Calculated properties

compound  space group  system  theory  remark  result
HfCp(NMe2)3 adsorbed on β-Si3N4(0001) with 6.0 OH and 6.0 NH per nm²  -  coverage 0.67 per nm², intact  r²SCAN+rVV10  the surface is metastable, as it has a lower form; at best metastable, as a reacted form is lower in r2SCAN+rVV10  shortest donor-H-to-acceptor distance in O-H···N hydrogen bonds from the surface 1.64 Å; largest Δr(Hf–N) upon adsorption 0.087 Å; largest Δr(Hf–C) upon adsorption -0.086 Å; largest Δr(C–N) upon adsorption 0.021 Å
Li–Sc pair (neutral atoms, isolated)  -  b = 0 trajectory on the lowest electronic state found, as a function of relative translational energy  scalar-relativistic Hartree-Fock  not checked against measurements  internuclear separation at closest approach for E = 1 eV 2.191 Å; internuclear separation at closest approach for E = 3 eV 1.669 Å; internuclear separation at closest approach for E = 10 eV 1.222 Å; internuclear separation at closest approach for E = 30 eV 0.939 Å; internuclear separation at closest approach for E = 100 eV 0.641 Å; internuclear separation at closest approach for E = 300 eV 0.421 Å
silicon (100)-(2×1) surface, dimer dangling bonds each saturated by one H  -  reaction Si-H* + Sn(NMe2)4 → Si-Sn(NMe2)3* + HNMe2 (ligand exchange on a hydrogen-ended surface), 1.18 nm² supercell  transition-state theory on HSE06-D3(BJ)//r²SCAN+rVV10 with a ωB97M-V cluster correction  not checked against measurements  log10 of the rate constant in s⁻¹ from the adsorbed state at 100 °C 3.0; log10 of the rate constant in s⁻¹ from the adsorbed state at 200 °C 5.1; log10 of the rate constant in s⁻¹ from the adsorbed state at 300 °C 6.5; log10 of the rate constant in s⁻¹ from the adsorbed state at 400 °C 7.4
the reaction Ti(C6H6)(NH3)* → Ti(C6H6)(NH2)* + H* on N/Ti-terminated TiN(100)  -  -  rev-vdW-DF2  this method puts whole depositions too far uphill  reaction energy with each species adsorbed separately -0.52 eV
reaction SbH2F(g) → SbH2(g) + F(g)  -  -  CCSD(T)//ωB97X-D3(BJ)  not checked against measurements  bond dissociation energy at 0 K 4.36 eV
clean Ru(0001) compared with amorphous SiO2 with an OH density of 4.1 nm⁻²  -  initial uptake of tricarbonyl(1,3-cyclohexadiene)ruthenium after the inhibitor (dimethylamino)trimethylsilane (100 Pa; a full layer wherever it stays), precursor partial pressure 10 Pa  transition-state theory on optB88-vdW//r²SCAN+rVV10 (no better than guessing on published processes)  r2SCAN+rVV10 missed its lab check on sticking probabilities; first steps on ideal surfaces, not a film's selectivity; one patch of a glass that a learned potential made; the limits are for a further step that takes 1 s or no time; the slab has a lower form; this approach missed its lab check on selectivity; uptake on Ru(0001) is rough; uptake on SiO2 is rough  lower bound on the orders of magnitude by which uptake is faster on Ru(0001) than on SiO2 at 150 °C 19.6; lower bound on the orders of magnitude by which uptake is faster on Ru(0001) than on SiO2 at 250 °C 15.6; log10(uptake rate on Ru(0001) / uptake rate on SiO2) at 150 °C, upper limit 52.5; log10(uptake rate on Ru(0001) / uptake rate on SiO2) at 250 °C, upper limit 42.4
amorphous SiO2 with 4.1 OH/nm²  -  reaction O-H* + RuO4 → O-RuO3(OH)* at a full inhibitor layer of 1,2,4-triazole (bound by triazole + OH* → C2H2N3* + H2O; 3.4 per nm²), less one molecule per cell,, surface cell area 1.45 nm²  r²SCAN+rVV10  not checked against measurements; one patch of a glass that a learned potential made; the slab has a lower form  transition-state energy relative to the separated reactants 0.86 eV; E_TS − E_IS, with the adsorbed state as initial state (IS) 1.41 eV; transition-state energy difference between the inhibited and uninhibited surfaces (inhibited − uninhibited, each at its best site) 0.23 eV; reaction energy from the separated reactants to the adsorbed products 0.73 eV
MoCp(CO)2(NO) adsorbed on Mo(321)  -  -  rev-vdW-DF2  -  d_min(Mo_ads-Mo_surf) 2.87 Å; shortest C–Mo bond length between adsorbate and surface 2.19 Å; shortest O–Mo bond length between adsorbate and surface 2.10 Å; shortest N–Mo bond length between adsorbate and surface 2.04 Å; longest intra-adsorbate Mo-C bond length 2.36 Å; d_max(C-C) within the adsorbate 1.43 Å
isolated Ca atom on unsupported graphene with a divacancy whose rim has 4 C sites occupied by N  -  -  RPBE on r²SCAN+rVV10 geometries  not checked against measurements; leaving the opening costs more  permeation barrier across the sheet, referenced to the landing site 2.03 eV
clean In2O3(111), bixbyite (D5_3) structure  -  reaction In* + 3 H(Me2amd)(g) → In vacancy holding 3 H + In(Me2amd)3(g) (Me2amd = N,N'-dimethylacetamidinate) at a top In atom (originally bonded to 5 O), 1.78 nm² supercell  ωB97M-V//r²SCAN+rVV10  r2SCAN+rVV10 missed its lab check on which materials etch  overall reaction energy per atom removed 0.02 eV
clean GaN(10-10) surface  -  surface N atom (bonded to 3 Ga, and to Si of the adsorbate; 0.2 Å above the adsorbate-free surface's top heavy atom) beside the adsorbed product of the step SiMe3(NMe2) → SiMe3* + NMe2*, coverage 1.01 × 10¹⁴ cm⁻²  r²SCAN ΔSCF on r²SCAN+rVV10 geometries  its lab check passed, but had no case like this; the product may have lower forms  N 1s core-level binding energy (CLBE, from the surface's pre-adsorption vacuum level, aligned to one measured peak) 402.15 eV; XPS chemical shift of N 1s from the substrate component 0.36 eV; initial-state component of the N 1s binding energy shift with respect to the substrate line 0.12 eV; relaxation contribution to the N 1s chemical shift with respect to the substrate peak 0.24 eV
gas-phase reaction ZrCl3(NEtMe) → ZrCl3(NHMe) + C2H4  -  -  ωB97M(2)//PBE0-D3(BJ)  not checked against measurements  heat of reaction at 298 K (ΔH, negative if exothermic) 93.6 kJ/mol
fluorite-type PtGa2  Fm-3m  -  TASK  not checked against measurements  ρ₀λ figure of merit in the constant-mean-free-path approximation 8.17 ×10⁻¹⁶ Ω m²
La,Ge-codoped polar orthorhombic (Pca2_1) Hf0.5Zr0.5O2 with La on 12.5% and Ge on 6.25% of the cation sites and compensating vacancies on 3.12% of the O sites  -  0 GPa, one Hf13Zr13La4Ge2O62 quasirandom supercell, spatially uniform +P to −P switching, cross-plane oxygen motion through Pbcm  HSE06 on r²SCAN+rVV10 geometries  includes an atom's hop to another site  computed energy gap (at the transition state) 4.5 eV
single Au adatom on a pseudomorphic Au monolayer on W(110)  -  -  GGA-PBEsol  not checked against measurements; the added element's arrangement is assumed  lowest hopping diffusion barrier 0.326 eV; exchange-mechanism migration barrier of the adatom at the surface 0.898 eV
Ru(0001) surface with a 1/4 ML p(2×2) oxygen adlayer in hcp hollow sites  -  F atom (bonded to 2 Ru of the surface) of reacted CF2 (split into CF (on Ru) and F (on Ru)), coverage 0.99 × 10¹⁴ cm⁻²  r²SCAN on r²SCAN+rVV10 geometries  other products may be lower  ground-state Bader charge of F -0.62 e; Q_Bader of F (final state, incl. core-hole charge) -0.03 e; Bader electrons gained by the adsorbate upon core-hole creation (overestimates the charge transfer) 0.46
short-circuited metal-ferroelectric-metal capacitor of P4mm BaTiO3(001) with SrO-terminated SrRuO3(001) as the metal  -  17 cation planes thick, ending in TiO2, cubic perovskite SrRuO3 strained to fit the film, abrupt single-domain model, with Hf in place of all the outermost cations at its top interface, polarized away from the top interface, at the interface that the polarization points away from  r²SCAN+rVV10  not checked against measurements  Hf(film)–Sr(electrode) contacts per unit interface area 25.4 per nm²; closest Hf(film)···Sr(electrode) contact 3.50 Å; mean contact distance d(Hf_film–Sr_electrode) 3.50 Å; Ba(film)–Sr(electrode) contacts per unit interface area 6.4 per nm²; closest Ba(film)···Sr(electrode) contact 4.23 Å; mean contact distance d(Ba_film–Sr_electrode) 4.23 Å
hydroxylated rutile SnO2(110), with 4.7 terminal OH and 4.7 bridging OH per nm², after replacing 2.3 OH per nm² by Cl  -  reaction OH(surface) + HCl(g) → Cl(surface) + H2O(g), 1.29 nm² supercell  rev-vdW-DF2//r²SCAN+rVV10  not checked against measurements; sensitive to the slab's thickness  ΔE_r averaged over coverage from 0 to this value -0.32 eV; mean reaction energy between 0.8 nm⁻² and this coverage -0.30 eV
vacancy-compensated Cd-doped Pca2₁ Hf0.5Zr0.5O2, Cd on 3.12% of cation sites and vacancies on 1.56% of O sites  -  σ = 0, Zr16Hf15CdO63 SQS (one configuration), monodomain, direction 1 = longest axis, direction 3 = +P defined from the fluorite structure  r²SCAN+rVV10  not checked against measurements  C11 379 GPa; C22 385 GPa; C33 383 GPa; C23 129 GPa; C13 119 GPa; C12 150 GPa
gaseous SiMe(vinyl)  -  name: methyl(vinyl)silicon  r²SCAN-D4//ωB97X-D3(BJ)  not checked against measurements  vertical ionisation energy (VIE) 7.91 eV; adiabatic IP 7.43 eV; EA_vert 0.80 eV; adiabatic electron affinity E_ea 1.01 eV; vertical detachment energy of the anion 1.12 eV
surface decomposition of SiClCH2CHCH2* to SiCH2CHCH2* + Cl* on the Si termination of NiSi2(111)  -  -  harmonic transition-state theory on rev-vdW-DF2  this method missed its lab check on barriers  log10 k_f(200 °C) in s⁻¹ 6.6; log10 k_f(300 °C) in s⁻¹ 7.6; log10 k_f(400 °C) in s⁻¹ 8.4; log10 of the reverse rate coefficient in s⁻¹ per surface site at 300 °C, for unit coverages of the reacting species 7.1
a Ge dangling bond (backed by three Si) near the interface of SiO2 on relaxed Si0.75Ge0.25(001)  -  0.5 Å into the Si0.75Ge0.25 from interface 2, total charge 0, reaction: Ge• + H2 → Ge-H + H  LC-ωPBE  one path at one site in one model; the released atom ends up bonded, not free; the reactants have a lower arrangement; the same calculation in HSE06 missed its lab check  E_a,fwd 0.51 eV; ΔE = E_final − E_initial -0.88 eV
B sitting interstitially at the (131) twin boundary in TiSi2 (C54 structure)  -  areal solute density 1/0.73 nm⁻², indices referred to a cell with a < b < c  GGA-PBEsol  not checked against measurements  Rice-Wang change in cleavage work per impurity atom (negative when embrittling), impurity at its minimum-energy site on either cleaved surface -0.42 eV
layer of C atoms adsorbed on Sc/Si-terminated ScSi(010) (lattice constants c < a < b)  -  supercell area of 1.16 nm²  rev-vdW-DF2  the surface itself rearranges  electron work function at a surface coverage of 12.0 nm⁻² 3.71 eV; average net Bader charge on each adsorbate at 12.0 nm^-2 -2.38 e